r2SCAN+rVV10 gives C12H38CuN16O12 [No. 2] a mean Bader atomic volume of copper of 10.8 Å³, a mean Bader atomic volume of carbon of 7.0 Å³, a mean Bader atomic volume of oxygen of 15.3 Å³, a mean Bader atomic volume of nitrogen of 14.4 Å³ and a mean Bader atomic volume of hydrogen of 3.6 Å³.
r2SCAN+rVV10 predicts that Fr3 H5 Pt1 [No. 127] has a mean Bader atomic volume of francium of 41.3 Å³, a mean Bader atomic volume of platinum of 30.6 Å³ and a mean Bader atomic volume of hydrogen of 11.0 Å³.
r2SCAN+rVV10 gives C25H31O2Rh [No. 1] a mean Bader atomic volume of rhodium of 16.1 Å³, a mean Bader atomic volume of hydrogen of 6.8 Å³, a mean Bader atomic volume of carbon of 9.1 Å³ and a mean Bader atomic volume of oxygen of 14.9 Å³.
r2SCAN meta-GGA gives In1 Lu1 Sc1 [No. 194] a mean Bader atomic volume of lutetium of 20.0 Å³, a mean Bader atomic volume of scandium of 14.3 Å³ and a mean Bader atomic volume of indium of 39.0 Å³.
r2SCAN meta-GGA predicts that Co6 Fe1 Ni2 Y3 [No. 166] has a mean Bader atomic volume of yttrium of 14.4 Å³, a mean Bader atomic volume of iron of 15.1 Å³, a mean Bader atomic volume of cobalt of 14.9 Å³ and a mean Bader atomic volume of nickel of 13.8 Å³.
r2SCAN meta-GGA predicts that Al2 Ta1 Zr2 [No. 127] has a mean Bader atomic volume of zirconium of 16.3 Å³, a mean Bader atomic volume of tantalum of 24.8 Å³ and a mean Bader atomic volume of aluminum of 19.7 Å³.
r2SCAN meta-GGA gives Sc2PdAgGa4 [Amm2] a mean Bader atomic volume of scandium of 11.9 Å³, a mean Bader atomic volume of palladium of 21.4 Å³, a mean Bader atomic volume of silver of 20.9 Å³ and a mean Bader atomic volume of gallium of 17.8 Å³.
r2SCAN meta-GGA gives Li6 Na1 O6 Ta1 [No. 166] a mean Bader atomic volume of sodium of 9.9 Å³, a mean Bader atomic volume of lithium of 2.8 Å³, a mean Bader atomic volume of tantalum of 9.0 Å³ and a mean Bader atomic volume of oxygen of 16.7 Å³.
r2SCAN+rVV10 gives Ga2 K2 Se3 [No. 12] a mean Bader atomic volume of potassium of 21.4 Å³, a mean Bader atomic volume of gallium of 17.9 Å³ and a mean Bader atomic volume of selenium of 37.9 Å³.
r2SCAN+U predicts that KGdFeO3 [Cmcm] has a mean Bader atomic volume of potassium of 21.7 Å³, a mean Bader atomic volume of gadolinium of 15.0 Å³, a mean Bader atomic volume of iron of 12.9 Å³ and a mean Bader atomic volume of oxygen of 18.0 Å³.
r2SCAN meta-GGA predicts that Rh1 Sc3 Te2 Zr3 [No. 189] has a mean Bader atomic volume of scandium of 12.2 Å³, a mean Bader atomic volume of zirconium of 20.8 Å³, a mean Bader atomic volume of rhodium of 29.6 Å³ and a mean Bader atomic volume of tellurium of 32.1 Å³.
r2SCAN+rVV10 gives As2 Ca6 Pt1 [No. 189] a mean Bader atomic volume of calcium of 15.8 Å³, a mean Bader atomic volume of platinum of 54.0 Å³ and a mean Bader atomic volume of arsenic of 43.9 Å³.
r2SCAN meta-GGA predicts that Ag5 Cl2 F5 [No. 2] has a mean Bader atomic volume of silver of 17.4 Å³, a mean Bader atomic volume of chlorine of 23.0 Å³ and a mean Bader atomic volume of fluorine of 13.2 Å³.
r2SCAN meta-GGA predicts that Ru2Si [C2/m] has a mean Bader atomic volume of ruthenium of 14.7 Å³ and a mean Bader atomic volume of silicon of 9.4 Å³.
r2SCAN meta-GGA gives Sc1 Si2 Zr1 [No. 38] a mean Bader atomic volume of scandium of 11.3 Å³, a mean Bader atomic volume of zirconium of 15.7 Å³ and a mean Bader atomic volume of silicon of 22.1 Å³.
r2SCAN meta-GGA gives Au1 Cd2 La1 Pt1 [No. 107] a mean Bader atomic volume of lanthanum of 22.3 Å³, a mean Bader atomic volume of platinum of 25.5 Å³, a mean Bader atomic volume of gold of 26.6 Å³ and a mean Bader atomic volume of cadmium of 19.6 Å³.